Calculated properties

LAK on r2SCAN geometries gives a metal with a share of the trapped electrons at interstitial H (charge -1; with two electrons trapped on metals) in gallium zinc oxide (amorphous, 1 Ga per 5 Zn) (remark: such values missed their lab check; a learned potential made the glass; most sites may ionize in a larger cell; most sites include a lasting rearrangement of the glass; most sites are probably less stable than at charge +1) a zinc-67 quadrupolar coupling magnitude C_Q averaged across 42 sites where the atom is zinc of 25.4 MHz, a ⁶⁷Zn NMR quadrupolar coupling magnitude abs(C_Q), lowest of 42 Zn sites of 5.7 MHz, a largest absolute ⁶⁷Zn NQCC (C_Q) of 42 sites with Zn in that position of 43.2 MHz, a ⁶⁷Zn NQCC (C_Q) magnitude scatter (1σ, N = 42 Zn sites) of 9.7 MHz, a mean magnitude of the nuclear quadrupole coupling constant C_Q of ⁶⁷Zn over the 9 sites bonded to 2 O of 39.4 MHz and a mean magnitude of the nuclear quadrupole coupling constant C_Q of ⁶⁷Zn over the 33 sites bonded to 3 O of 21.5 MHz.
LAK on r2SCAN geometries predicts that the nearest metal to an H on metal at an O vacancy holding one H (charge +1) in indium zinc oxide (amorphous, 1 In per 5 Zn) (remark: such values missed their lab check; a learned potential made the glass; some sites include a lasting rearrangement of the glass) has a zinc-67 quadrupolar coupling magnitude C_Q averaged across 18 sites where the atom is zinc of 16.3 MHz, a ⁶⁷Zn NMR quadrupolar coupling magnitude abs(C_Q), lowest of 18 Zn sites of 7.5 MHz, a largest absolute ⁶⁷Zn NQCC (C_Q) of 18 sites with Zn in that position of 26.1 MHz and a ⁶⁷Zn NQCC (C_Q) magnitude scatter (1σ, N = 18 Zn sites) of 5.0 MHz.
HSE06 on r2SCAN geometries predicts that the metal atom (of those within 4 Å) whose 1s level changes most at interstitial H (charge +1) in amorphous mixed oxide of indium, gallium and zinc in the atomic proportions 4:1:1 (remark: such values missed their lab check; a learned potential made the glass; some sites include a lasting rearrangement of the glass) has a zinc-67 quadrupolar coupling magnitude C_Q averaged across 4 sites where the atom is zinc of 24.5 MHz, a ⁶⁷Zn NMR quadrupolar coupling magnitude abs(C_Q), lowest of 4 Zn sites of 14.9 MHz, a largest absolute ⁶⁷Zn NQCC (C_Q) of 4 sites with Zn in that position of 30.2 MHz and a ⁶⁷Zn NQCC (C_Q) magnitude scatter (1σ, N = 4 Zn sites) of 6.8 MHz.
HSE06 on r2SCAN geometries gives a metal with a share of the trapped electrons at interstitial H (charge -1; with two electrons trapped on metals) in gallium zinc oxide (amorphous, 1 Ga per 1 Zn) (remark: such values missed their lab check; a learned potential made the glass; some sites may ionize in a larger cell; most sites include a lasting rearrangement of the glass) a zinc-67 quadrupolar coupling magnitude C_Q averaged across 27 sites where the atom is zinc of 28.2 MHz, a ⁶⁷Zn NMR quadrupolar coupling magnitude abs(C_Q), lowest of 27 Zn sites of 13.5 MHz, a largest absolute ⁶⁷Zn NQCC (C_Q) of 27 sites with Zn in that position of 48.3 MHz, a ⁶⁷Zn NQCC (C_Q) magnitude scatter (1σ, N = 27 Zn sites) of 10.5 MHz, a mean magnitude of the nuclear quadrupole coupling constant C_Q of ⁶⁷Zn over the 5 sites bonded to 2 O of 44.4 MHz and a mean magnitude of the nuclear quadrupole coupling constant C_Q of ⁶⁷Zn over the 22 sites bonded to 3 O of 24.5 MHz.